According to DFT-LDA, CaIn2Te4 [Cccm] has a computed maximum gap around the Fermi energy of 0.748 eV and a computed highest occupied to lowest unoccupied eigenvalue gap of 0.748 eV. At the HSE06 hybrid DFT level, Mg substituting for Nb in C15 NbCr2 [Fd-3m] (1 in 8) (remark: doubtful: it includes the strain energy of another functional's geometry) shows a substitutional energy of 0.82 eV. At the SCAN+rVV10 level, Si1 Sn2 Sr6 [P-62m] (remark: doubtful: it includes the strain energy of another functional's geometry) shows a ΔE_f of -0.60 eV per atom. At the r²SCAN+D3(BJ) level, a neutral missing tellurium atom (VTe) (site 2 of 2) in Hf5 S2 Se6 Te2 [P3m1] (supercell size: 45 atoms) shows a mean radial shift ⟨Δr⟩ of the defect's first neighbours (negative if inward) of 0.269 angstrom and a largest displacement magnitude among host-lattice atoms of 0.315 angstrom. At the r²SCAN+SOC level, a bismuth-on-tellurium substitution (BiTe) in Cu2 Te1 [C2/m] (1 of 8 replaced) shows an electronic DOS in a window of about ±0.4 eV centered on the Fermi energy of 0.247 states/eV per atom. At the r²SCAN+D3(BJ) level, an antimony-on-sulfur substitution (SbS) (site 2 of 7) in S7 Se1 Ta3 W1 [Cm] (1 of 21 replaced) shows an a of 5.698 angstrom, a b of 3.290 angstrom, a length of lattice vector c of 24.95 angstrom, an average bond length at the dopant site (3 nearest neighbors) of 2.980 angstrom and a per-atom volume change ΔV/V_0 of 0.683 %. At the r²SCAN+D3(BJ) level, the (001) surface of BaPdGe [P213] (6.7 Å film) shows a surface energy per unit area of 1.05 J/m². At the r2SCAN meta-GGA level, a gallium-on-aluminum substitution (GaAl) (next to 12 Sc) in Al3 Sc5 [C2/m] (1 of 12 replaced) shows an electronic DOS in a window of about ±0.4 eV centered on the Fermi energy of 0.932 states/eV per atom.